{"compound": "amorphous TeO2", "system": "reaction Te-O + HF → Te-F + H-O of one molecule with one Te-O bond, at one 2.13 Å bond picked for a low transition state, with the attacked Te bonded to 4 O, and the leaving O to 2 Te at an angle of 112° to the bond, in the product", "method": "r2SCAN+rVV10", "remark": "a learned potential made the glass; the molecule splits at another bond first", "Bader charge of the attacked Te [e]": 2.30, "Bader charge of the leaving O [e]": -1.22, "Bader charge of the molecule's F [e]": -0.78, "Bader charge of the transferred H [e]": 0.66}